Simulation summary

PBEsol with a finer k-mesh on r2SCAN+rVV10 geometries predicts that the short-circuited ZrB2(0001)/Pca2_1-HfO2(001)/ZrB2(0001) heterostructure with each electrode terminated by its Zr plane (8-cation-layer monodomain film, abrupt interfaces, AlB2-type ZrB2 electrodes strained to match, cubic fluorite as the polarization reference) (remark: the same calculation in r2SCAN+rVV10 missed its lab check; includes any change in the interface's bonding) has a ferroelectric modulation of the electron barrier height (polarisation away from minus towards the electrode) of 0.61 eV.
RPBE on r2SCAN+rVV10 geometries gives an MFM capacitor at V = 0 (film: Pca21 Hf0.5Zr0.5O2 (001), both electrodes: Al (110)) (monodomain ordered-alloy ferroelectric 8 cation layers thick, fcc Al constrained to its in-plane lattice, abrupt interfaces, polarization with respect to Fm-3m fluorite) (remark: the same calculation in r2SCAN+rVV10 missed its lab check; the electrode is strained by up to 6.9%; an electrode reconstructed; includes any change in the interface's bonding) a ferroelectric modulation of the electron barrier height (polarisation away from minus towards the electrode) of -0.41 eV.
RPBE on r2SCAN+rVV10 geometries predicts that a wurtzite ZnO(0001) thin-film capacitor with its top and bottom Ni(111) electrodes shorted together (8 cation layers, fcc nickel pseudomorphic to the film, single ferroelectric domain, abrupt junctions) (remark: the same calculation in r2SCAN+rVV10 missed its lab check; a band edge is near the Fermi level in r2SCAN+rVV10, so carriers may spill into the film; includes any change in the interface's bonding) has a ferroelectric modulation of the electron barrier height (polarisation away from minus towards the electrode) of -0.72 eV.
PBEsol with a finer k-mesh on r2SCAN+rVV10 geometries gives the short-circuited TaN(111)/Pca2_1-Hf0.5Zr0.5O2(001)/TaN(111) heterostructure with each electrode terminated by its Ta plane (8 cation planes thick, ordered alloy, rock-salt TaN strained to fit the film, abrupt single-domain model, polarization counted from cubic fluorite, with 1/2 O added and 1/2 H added for each outermost cation at its top interface, at the top electrode) (remark: the same calculation in r2SCAN+rVV10 missed its lab check; an electrode reconstructed; a band edge may be pinned at the Fermi level; includes any change in the interface's bonding) a ferroelectric modulation of the electron barrier height (polarisation away from minus towards the electrode) of -0.91 eV.
PBEsol on r2SCAN+rVV10 geometries gives an MFM capacitor at V = 0 (film: Pca21 Hf0.5Zr0.5O2 (001), both electrodes: Ag (110)) (monodomain ordered-alloy ferroelectric 8 cation layers thick, fcc Ag constrained to its in-plane lattice, abrupt interfaces, polarization with respect to Fm-3m fluorite) (remark: the same calculation in r2SCAN+rVV10 missed its lab check; the electrode is strained by up to 6.8%; an electrode reconstructed; includes any change in the interface's bonding) a ferroelectric modulation of the electron barrier height (polarisation away from minus towards the electrode) of 0.49 eV.
PBEsol with a finer k-mesh on r2SCAN+rVV10 geometries predicts that a shorted capacitor of polar (Pca21) Hf0.5Zr0.5O2 (001) between Ti-ended TiN(111) electrodes (8 cation planes thick, ordered alloy, rock-salt TiN strained to fit the film, abrupt single-domain model, polarization counted from cubic fluorite, with Y in place of all the outermost cations and 1/2 O removed for each outermost cation at its top interface, at the top electrode) (remark: the same calculation in r2SCAN+rVV10 missed its lab check; includes any change in the interface's bonding) has a ferroelectric modulation of the electron barrier height (polarisation away from minus towards the electrode) of 1.21 eV.
PBEsol on r2SCAN+rVV10 geometries predicts that FE ZrO2(111) (Pca2_1) between (111)-oriented gold plates with no voltage across them (thickness 6 cation planes, fcc-Au strained in plane to the ferroelectric, atomically sharp interfaces, monodomain, polarization with respect to the cubic fluorite phase) (remark: the same calculation in r2SCAN+rVV10 missed its lab check; the electrode is strained by up to 6.8%; an electrode reconstructed; includes any change in the interface's bonding) has a ferroelectric modulation of the electron barrier height (polarisation away from minus towards the electrode) of 0.28 eV.
LDA on r2SCAN+rVV10 geometries predicts that an MFM capacitor at V = 0 (film: Pca21 Hf0.5Zr0.5O2 (001), both electrodes: W (111)) (monodomain ferroelectric 8 cation layers thick, bcc W strained to be commensurate with it, ordered cation sublattice, sharp interfaces, zero of polarization at cubic fluorite) (remark: the same calculation in r2SCAN+rVV10 missed its lab check; the electrode is strained by up to 6.7%; includes any change in the interface's bonding) has a ferroelectric modulation of the electron barrier height (polarisation away from minus towards the electrode) of -0.88 eV.
r2SCAN+rVV10 gives a short-circuited RuAl(110)/Hf0.5Zr0.5O2(001)/RuAl(110) capacitor with a ferroelectric Pca2_1 film (8 cation planes thick, ordered alloy, CsCl-type RuAl strained to fit the film, abrupt single-domain model, polarization counted from cubic fluorite, with 1/2 O added for each outermost cation at its top interface, at the top electrode) (remark: this method missed its lab check; includes any change in the interface's bonding) a ferroelectric modulation of the electron barrier height (polarisation away from minus towards the electrode) of 0.02 eV and an effective screening length λ of 0.001 angstrom.
LDA on r2SCAN+rVV10 geometries predicts that an MFM capacitor of tetragonal (P4mm) PbZr0.5Ti0.5O3 (001) with its Ir-terminated IrAl(001) top and bottom electrodes shorted (17 cation planes thick, ending in PbO, ordered alloy, CsCl-type IrAl strained to fit the film, abrupt single-domain model) (remark: the same calculation in r2SCAN+rVV10 missed its lab check; the electrode is strained by up to 5.7%; includes any change in the interface's bonding) has a ferroelectric modulation of the electron barrier height (polarisation away from minus towards the electrode) of -0.02 eV.
PBEsol with a finer k-mesh on r2SCAN+rVV10 geometries predicts that the short-circuited MoN/wz-ZnO/MoN heterostructure (N-terminated electrodes, all layers (0001)-oriented) (8-cation-layer film, MoN electrodes (NiAs structure) strained to the film's lattice, monodomain, sharp interfaces) (remark: the same calculation in r2SCAN+rVV10 missed its lab check; an electrode reconstructed; carriers spilled into the film in r2SCAN+rVV10, so barriers and fields reflect a pinned band edge, not the interface; includes any change in the interface's bonding) has a ferroelectric modulation of the electron barrier height (polarisation away from minus towards the electrode) of 0.53 eV.
LDA on r2SCAN+rVV10 geometries gives a shorted capacitor of wurtzite Zn0.67Mg0.33O (0001) between W-ended WN(0001) electrodes (8 cation planes thick, ordered alloy with zigzag chains of the rarer cation, NiAs-type WN strained to fit the film, single domain) (remark: the same calculation in r2SCAN+rVV10 missed its lab check; an interface reacted; carriers spilled into the film in r2SCAN+rVV10, so barriers and fields reflect a pinned band edge, not the interface; includes any change in the interface's bonding) a ferroelectric modulation of the electron barrier height (polarisation away from minus towards the electrode) of 0.15 eV.
r2SCAN+rVV10 predicts that (0001)-oriented wurtzite Zn0.67Mg0.33O between short-circuited hafnium-terminated HfN(111) electrodes (film thickness 8 cation layers, ordered zigzag chains of the minor cation, B1-HfN constrained to the film's in-plane lattice, one domain) (remark: this method missed its lab check; an interface reacted; carriers spilled into the film in r2SCAN+rVV10, so barriers and fields reflect a pinned band edge, not the interface; includes any change in the interface's bonding) has a ferroelectric modulation of the electron barrier height (polarisation away from minus towards the electrode) of 0.88 eV and an effective screening length λ of 0.050 angstrom.
TASK on r2SCAN+rVV10 geometries gives an MFM capacitor at V = 0 (film: Pca21 ZrO2 (111), both electrodes: Ru (0001)) (6 cation planes thick, hcp Ru strained to fit the film, abrupt single-domain model, polarization counted from cubic fluorite, with 1/2 O removed and 1/2 N added for each outermost cation at its top interface, at the bottom electrode) (remark: the same calculation in r2SCAN+rVV10 missed its lab check; includes any change in the interface's bonding) a ferroelectric modulation of the electron barrier height (polarisation away from minus towards the electrode) of -0.29 eV.
r2SCAN+rVV10 gives an MFM capacitor at V = 0 (film: Pca21 HfO2 (111), both electrodes: Ru (0001)) (6 cation planes thick, hcp Ru strained to fit the film, abrupt single-domain model, polarization counted from cubic fluorite, with 1/2 N added for each outermost cation at its top interface, at the bottom electrode) (remark: this method missed its lab check; includes any change in the interface's bonding) a ferroelectric modulation of the electron barrier height (polarisation away from minus towards the electrode) of -0.15 eV and an effective screening length λ of -0.020 angstrom.
RPBE on r2SCAN+rVV10 geometries predicts that an MFM capacitor at V = 0 (film: Pca21 HfO2 (001), both electrodes: Mo (110)) (8 cation planes thick, bcc Mo strained to fit the film, abrupt single-domain model, polarization counted from cubic fluorite, with 1/2 O removed for each outermost cation at its top interface, at the top electrode) (remark: the same calculation in r2SCAN+rVV10 missed its lab check; includes any change in the interface's bonding) has a ferroelectric modulation of the electron barrier height (polarisation away from minus towards the electrode) of 0.65 eV.
LDA on r2SCAN+rVV10 geometries gives a wurtzite Al0.67Sc0.33N(0001) thin-film capacitor with its top and bottom Mo(110) electrodes shorted together (8 cation planes thick, ordered alloy with zigzag chains of the rarer cation, bcc Mo strained to fit the film, single domain, with Ti in place of the metal of the electrode's first plane at its top interface, at the bottom electrode) (remark: the same calculation in r2SCAN+rVV10 missed its lab check; an interface reacted; includes any change in the interface's bonding) a ferroelectric modulation of the electron barrier height (polarisation away from minus towards the electrode) of -0.37 eV.
r2SCAN+rVV10 predicts that a shorted capacitor of polar (Pca21) Hf0.5Zr0.5O2 (001) on Ti-ended TiN(111) and under Pd(111) (8 cation planes thick, ordered alloy, rock-salt TiN and fcc Pd strained to fit the film, abrupt single-domain model, polarization counted from cubic fluorite, at the bottom electrode) (remark: this method missed its lab check; the top electrode is strained by up to 5.4%; includes any change in the interface's bonding) has a ferroelectric modulation of the electron barrier height (polarisation away from minus towards the electrode) of 0.80 eV and an effective screening length λ of 0.063 angstrom.
LDA on r2SCAN+rVV10 geometries gives FE Hf0.5Zr0.5O2(111) (Pca2_1) between (111)-oriented platinum plates with no voltage across them (6 cation planes thick, ordered alloy, fcc Pt strained to fit the film, abrupt single-domain model, polarization counted from cubic fluorite, with W in place of all the outermost cations and 1 O added for each outermost cation at its top interface, at the top electrode) (remark: the same calculation in r2SCAN+rVV10 missed its lab check; an electrode reconstructed; sensitive to spin; includes any change in the interface's bonding) a ferroelectric modulation of the electron barrier height (polarisation away from minus towards the electrode) of 0.34 eV.
PBEsol with a finer k-mesh on r2SCAN+rVV10 geometries predicts that a T-phase (P4mm) PbTiO3 (001) layer between two grounded Al (001) contacts (16 cation planes thick, ending in TiO2 below and PbO above, fcc Al strained to fit the film, abrupt single-domain model, at the bottom electrode) (remark: the same calculation in r2SCAN+rVV10 missed its lab check; carriers spilled into the film in r2SCAN+rVV10, so barriers and fields reflect a pinned band edge, not the interface; an electrode reconstructed; sensitive to the k-mesh; includes any change in the interface's bonding) has a ferroelectric modulation of the electron barrier height (polarisation away from minus towards the electrode) of 0.49 eV.